DFT results

Within r²SCAN, the hexagonal LiNbTe₂(0001) surface (P6₃/mmc, no. 194) is found to have an ionization potential of 2.5 eV.